r2SCAN+U+rVV10 predicts that rhombohedral Rb3Na3MnBr8 (R-3m, No. 166) has a Curie–Weiss θ of -1.7 K.

DFT (r2SCAN) gives scheelite-type YTaO4 a shortest Ta–O bond length of 1.88 Å and a shortest Y–O bond length of 2.34 Å.

DFT (r2SCAN) predicts that monoclinic BaCu10P4 (C2/m, No. 12) has a Ba 5d partial density of states at the Fermi level per eV per Ba atom of 0.15, a Cu 3d partial density of states at the Fermi level per eV per Cu atom of 0.11 and a P 3p partial density of states at the Fermi level per eV per P atom of 0.37.

DFT (r2SCAN) gives orthorhombic HoPtGa (Pnma, No. 62) an ε2^inter(0.5 eV) of 69, an ε2^inter(0.75 eV) of 56, an ε2^inter(1 eV) of 39, an ε2^inter(1.25 eV) of 23, an ε2^inter(1.5 eV) of 16 and an ε2^inter(2 eV) of 12.

DFT (r2SCAN) predicts that tetragonal Ca2La2Rh (P4/mmm, No. 123) has an electron occupation of the 5d subshell per lanthanum atom of 2.3, a centre of gravity of the occupied La 5d states with respect to the Fermi energy of -1.49 eV, an electron occupation of the 4f subshell per lanthanum atom of 0.2, a centre of gravity of the occupied La 4f states with respect to the Fermi energy of -1.92 eV, an electron occupation of the 4d subshell per rhodium atom of 8.4 and a centre of gravity of the occupied Rh 4d states with respect to the Fermi energy of -2.86 eV.

r2SCAN shifted to the HSE06 gap predicts that Ra2CuO3 (Immm) has a RI (long-wavelength limit) of 2.29, an ion-clamped dielectric constant of 5.24, a refractive index n (λ = 589 nm) of 2.58, a birefringence in the long-wavelength limit of 0.800, a Δn at 589 nm of 1.378 and an energy at which direct absorption first reaches 1 per micrometre of 2.92 eV.

DFT (r2SCAN) gives monoclinic Pd2Cu2Ag7 (C2/m, No. 12) an electron occupation of the 4d subshell per palladium atom of 9.5, a centre of gravity of the occupied Pd 4d states with respect to the Fermi energy of -2.45 eV, an electron occupation of the 3d subshell per copper atom of 9.8, a centre of gravity of the occupied Cu 3d states with respect to the Fermi energy of -2.36 eV, an electron occupation of the 4d subshell per silver atom of 9.9 and a centre of gravity of the occupied Ag 4d states with respect to the Fermi energy of -4.62 eV.

DFT (r2SCAN) predicts that orthorhombic CsCuRhF6 (Imma, No. 74) has a bulk-to-shear modulus ratio of 4.04, a longitudinal wave speed cL of 3.95 km/s, a S-wave velocity VS of 1.70 km/s, a mean sound velocity vm of 1.92 km/s, a Debye temperature TD of 229 K and a lower limit of lattice thermal conductivity of 0.65 W/(m K).

r2SCAN+rVV10 gives orthorhombic C7H6NNaO3S2 (P212121, No. 19) an elastic stiffness C11 of 20.2 GPa, an elastic stiffness C12 of 11.5 GPa, an elastic stiffness C13 of 11.0 GPa, an elastic stiffness C22 of 32.9 GPa, an elastic stiffness C23 of 8.9 GPa and an elastic stiffness C33 of 18.0 GPa.

DFT (r2SCAN) gives monoclinic Cr3Al8 (C2/m, No. 12) a mean Bader charge on chromium atoms of -0.24 e and a mean Bader charge on aluminum atoms of 0.09 e.

r2SCAN+rVV10 gives Ba4As (Cm) an elastic stiffness C44 of 5.7 GPa, an elastic stiffness C55 of 4.5 GPa, an elastic stiffness C66 of 7.2 GPa, an elastic stiffness C15 of -4.2 GPa, an elastic stiffness C25 of 0.6 GPa and an elastic stiffness C35 of 4.5 GPa.

DFT (r2SCAN) gives tetragonal Mg2NiPd (P4/mmm, No. 123) a DOS(EF) of 0.29 per eV per atom.

r2SCAN+SOC predicts that cubic FeRuIrAl (F-43m, No. 216) has an orbital moment of Fe for a-axis magnetisation of 0.072 Bohr magnetons, an orbital moment of Ru for a-axis magnetisation of 0.014 Bohr magnetons and an orbital moment of Ir for a-axis magnetisation of 0.015 Bohr magnetons.

DFT (r2SCAN) predicts that hexagonal CeAuSn (P63mc, No. 186) has a shortest Au–Sn bond length of 2.83 Å and a shortest Ce–Au bond length of 3.12 Å.

DFT (r2SCAN) gives La2NiSn4 (Amm2) a Fermi-level density of states g(EF) in the presence of SOC of 0.43 per eV per atom.

DFT (r2SCAN) gives hexagonal Sc5Te3 (P63/mcm, No. 193) a mean Bader charge on scandium atoms of 1.17 e and a mean Bader charge on tellurium atoms of -1.94 e.

DFT (r2SCAN) gives cubic HfCoIrAl (F-43m, No. 216) a Fermi-level density of states g(EF) in the presence of SOC of 0.26 per eV per atom and an atomization energy per atom with SOC of 6.02 eV/atom.

DFT (r2SCAN) predicts that LiAuCl4 (C2/c) has a volume of 25.2 Å3/atom.

hybrid DFT (HSE06) gives rhombohedral Zn2GaCr3Se8 (R-3m, No. 166) a calculated smallest direct gap of 1.23 eV.

r2SCAN+rVV10 predicts that monoclinic KTl2In3Cl6 (C2/m, No. 12) has an occupied In 5s band center relative to the valence band maximum of -2.27 eV, an electron occupation of the 5p subshell per indium atom of 0.8, an electron occupation of the 3p subshell per chlorine atom of 5.5 and an occupied Cl 3p band center relative to the valence band maximum of -2.77 eV.

r2SCAN+rVV10 shifted to the HSE06 gap predicts that orthorhombic Ba2BeSb2 (Ibam, No. 72) has a na(589 nm) of 3.67, a refractive index nb at 589 nm of 3.76 and a refractive index n in the crystallographic c direction at λ = 589 nm of 3.67.

DFT (r2SCAN) gives monoclinic PtAg4Au (C2/m, No. 12) (remark: metallic, and in good metals electrons carry most of the heat) a bulk-to-shear modulus ratio of 3.67, a longitudinal wave speed cL of 3.66 km/s, a S-wave velocity VS of 1.64 km/s, a mean sound velocity vm of 1.85 km/s, a Debye temperature TD of 214 K and a lower limit of lattice thermal conductivity of 0.59 W/(m K).

DFT (r2SCAN) gives rhombohedral BaNiRhZn (R3m, No. 160) an electron occupation of the 5p subshell per barium atom of 6.0, a centre of gravity of the occupied Ba 5p states with respect to the Fermi energy of -13.86 eV, an electron occupation of the 3d subshell per nickel atom of 9.0, a centre of gravity of the occupied Ni 3d states with respect to the Fermi energy of -1.65 eV, an electron occupation of the 4d subshell per rhodium atom of 8.8 and a centre of gravity of the occupied Rh 4d states with respect to the Fermi energy of -2.30 eV.

DFT (r2SCAN) predicts that rhombohedral Ni3Pd3Pt (R-3, No. 148) has a DOS(EF) of 0.94 per eV per atom.